Q: What does HSE06 give for tetragonal Ni5Co2Sn (I4/mmm)?
A: The density of states within about 0.2 eV of the Fermi level is 0.371 states/eV per atom, the spin polarisation near the Fermi level is -35.88 % and the largest spin moment on one atom is 2.265 μB.

Q: What does LDA give for orthorhombic Zr2Zn3Al3 (Pmmm) (-0.75% biaxial strain in the (100) plane)?
A: The density of states within about 0.2 eV of the Fermi level is 0.297 states/eV per atom.